We ran r²SCAN + SOC on C6H6AgNO3S (space group P21/c) and found that its valence-band spin-splitting energy is 0.00 meV, its k-linear spin-splitting coefficient of the valence band is 0.00 eV Å, its SOC-induced conduction-band spin splitting is 0.00 meV and its linear spin-splitting coefficient of the conduction band is 0.00 eV Å. We ran r²SCAN + SOC on trigonal Sr3Cu2Cd2Sb4 (space group P-3m1, No. 164) and found that its valence-band spin-splitting energy is 0.00 meV, its k-linear spin-splitting coefficient of the valence band is 0.00 eV Å, its SOC-induced conduction-band spin splitting is 0.00 meV and its linear spin-splitting coefficient of the conduction band is 0.00 eV Å. We ran r²SCAN + SOC on triclinic C16H23NO8 (space group P1, No. 1) and found that its valence-band spin-splitting energy is 1 meV and its SOC-induced conduction-band spin splitting is 0.00 meV. When K2SiO3 (space group P21/c) is calculated with r²SCAN + SOC, the valence-band spin-splitting energy is 0.00 meV, the k-linear spin-splitting coefficient of the valence band is 0.00 eV Å, the SOC-induced conduction-band spin splitting is 0.00 meV and the linear spin-splitting coefficient of the conduction band is 0.00 eV Å. We ran r²SCAN + SOC on Rb2YbMgSb2 (space group P-4m2) and found that its valence-band spin-splitting energy is 30 meV, its SOC-induced conduction-band spin splitting is 0.00 meV and its linear spin-splitting coefficient of the conduction band is 0.08 eV Å. We ran r²SCAN + SOC on tetragonal Rb2KAgO (space group P4/mmm, No. 123) and found that its valence-band spin-splitting energy is 0.00 meV, its k-linear spin-splitting coefficient of the valence band is 0.00 eV Å, its SOC-induced conduction-band spin splitting is 0.00 meV and its linear spin-splitting coefficient of the conduction band is 0.00 eV Å. When trigonal AgWSbO6 (space group P-31c, No. 163) is calculated with r²SCAN + SOC, the valence-band spin-splitting energy is 0.00 meV, the k-linear spin-splitting coefficient of the valence band is 0.00 eV Å, the SOC-induced conduction-band spin splitting is 0.00 meV and the linear spin-splitting coefficient of the conduction band is 0.00 eV Å. We ran r²SCAN + SOC on monoclinic C14H10ClN3S2 (space group P21, No. 4) and found that its valence-band spin-splitting energy is 0.00 meV and its SOC-induced conduction-band spin splitting is 0.00 meV. When trigonal K3CaMg2F9 (space group P-3m1, No. 164) is calculated with r²SCAN + SOC, the valence-band spin-splitting energy is 0.00 meV, the k-linear spin-splitting coefficient of the valence band is 0.00 eV Å, the SOC-induced conduction-band spin splitting is 0.00 meV and the linear spin-splitting coefficient of the conduction band is 0.00 eV Å. We ran r²SCAN + SOC on monoclinic rubidium disilicate (Rb2Si2O5) (space group C2/c, No. 15) and found that its valence-band spin-splitting energy is 0.00 meV, its k-linear spin-splitting coefficient of the valence band is 0.00 eV Å, its SOC-induced conduction-band spin splitting is 0.00 meV and its linear spin-splitting coefficient of the conduction band is 0.00 eV Å. When monoclinic mercuric peroxide (HgO2) (space group C2/m, No. 12) is calculated with r²SCAN + SOC, the valence-band spin-splitting energy is 0.00 meV, the k-linear spin-splitting coefficient of the valence band is 0.00 eV Å, the SOC-induced conduction-band spin splitting is 0.00 meV and the linear spin-splitting coefficient of the conduction band is 0.00 eV Å. When orthorhombic zirconium molybdenum phosphate (Zr2MoO4(PO4)2) (space group Pbcn, No. 60) is calculated with r²SCAN + SOC, the valence-band spin-splitting energy is 0.00 meV, the k-linear spin-splitting coefficient of the valence band is 0.00 eV Å, the SOC-induced conduction-band spin splitting is 0.00 meV and the linear spin-splitting coefficient of the conduction band is 0.00 eV Å. When orthorhombic AgSbSe (space group Pnma, No. 62) is calculated with r²SCAN + SOC, the valence-band spin-splitting energy is 0.00 meV, the k-linear spin-splitting coefficient of the valence band is 0.00 eV Å, the SOC-induced conduction-band spin splitting is 0.00 meV and the linear spin-splitting coefficient of the conduction band is 0.00 eV Å. We ran r²SCAN + SOC on orthorhombic TlCuZrSeS2 (space group Cmcm, No. 63) and found that its valence-band spin-splitting energy is 0.00 meV, its k-linear spin-splitting coefficient of the valence band is 0.00 eV Å, its SOC-induced conduction-band spin splitting is 0.00 meV and its linear spin-splitting coefficient of the conduction band is 0.00 eV Å. When triclinic TeSO5 (space group P-1, No. 2) is calculated with r²SCAN + SOC, the valence-band spin-splitting energy is 0.00 meV, the k-linear spin-splitting coefficient of the valence band is 0.00 eV Å, the SOC-induced conduction-band spin splitting is 0.00 meV and the linear spin-splitting coefficient of the conduction band is 0.00 eV Å. We ran r²SCAN + SOC on monoclinic ZnIn2TeS3 (space group P2/m, No. 10) and found that its valence-band spin-splitting energy is 0.00 meV, its k-linear spin-splitting coefficient of the valence band is 0.00 eV Å, its SOC-induced conduction-band spin splitting is 0.00 meV and its linear spin-splitting coefficient of the conduction band is 0.00 eV Å. We ran r²SCAN + SOC on monoclinic Na2BaHfF8 (space group P2/m, No. 10) and found that its valence-band spin-splitting energy is 0.00 meV, its k-linear spin-splitting coefficient of the valence band is 0.00 eV Å, its SOC-induced conduction-band spin splitting is 0.00 meV and its linear spin-splitting coefficient of the conduction band is 0.00 eV Å. We ran r²SCAN + SOC on orthorhombic Cs2Pd3S4 (space group Fmmm, No. 69) and found that its valence-band spin-splitting energy is 0.00 meV, its k-linear spin-splitting coefficient of the valence band is 0.00 eV Å, its SOC-induced conduction-band spin splitting is 0.00 meV and its linear spin-splitting coefficient of the conduction band is 0.00 eV Å. We ran r²SCAN + SOC on KGeSb (space group R3m) and found that its valence-band spin-splitting energy is 83 meV, its k-linear spin-splitting coefficient of the valence band is 1.2 eV Å and its SOC-induced conduction-band spin splitting is 13 meV. When monoclinic Sr3In2N4 (space group C2/c, No. 15) is calculated with r²SCAN + SOC, the valence-band spin-splitting energy is 0.00 meV, the k-linear spin-splitting coefficient of the valence band is 0.00 eV Å, the SOC-induced conduction-band spin splitting is 0.00 meV and the linear spin-splitting coefficient of the conduction band is 0.00 eV Å. When monoclinic KCuHgS2 (space group P2/c, No. 13) is calculated with r²SCAN + SOC, the valence-band spin-splitting energy is 0.00 meV, the k-linear spin-splitting coefficient of the valence band is 0.00 eV Å, the SOC-induced conduction-band spin splitting is 0.00 meV and the linear spin-splitting coefficient of the conduction band is 0.00 eV Å. We ran r²SCAN + SOC on TlLu(CO3)2 (space group C2/c) and found that its valence-band spin-splitting energy is 0.00 meV, its k-linear spin-splitting coefficient of the valence band is 0.00 eV Å, its SOC-induced conduction-band spin splitting is 0.00 meV and its linear spin-splitting coefficient of the conduction band is 0.00 eV Å. We ran r²SCAN + SOC on orthorhombic rubidium ditungstate (Rb2W2O7) (space group Pbam, No. 55) and found that its valence-band spin-splitting energy is 0.00 meV, its k-linear spin-splitting coefficient of the valence band is 0.00 eV Å, its SOC-induced conduction-band spin splitting is 0.00 meV and its linear spin-splitting coefficient of the conduction band is 0.00 eV Å. We ran r²SCAN + SOC on orthorhombic ScIn3F6 (space group Fmmm, No. 69) and found that its valence-band spin-splitting energy is 0.00 meV, its k-linear spin-splitting coefficient of the valence band is 0.00 eV Å, its SOC-induced conduction-band spin splitting is 0.00 meV and its linear spin-splitting coefficient of the conduction band is 0.00 eV Å.